DFT (PBEsol) gives CuCrSe2 in R3m (at 15 GPa) a net magnetization of 0.7 μ_B/atom.
HSEsol predicts that Hf2Mn3Ir in R-3m, No. 166 (remark: not the ground state) has a net magnetization of 1.4 μ_B/atom.
WC gives MnFeIr2 in I-4m2, No. 119 a net magnetization of 1.1 μ_B/atom.
r2SCAN meta-GGA gives AuCrSe2 in R3m, No. 160 a net magnetization of 0.8 μ_B/atom.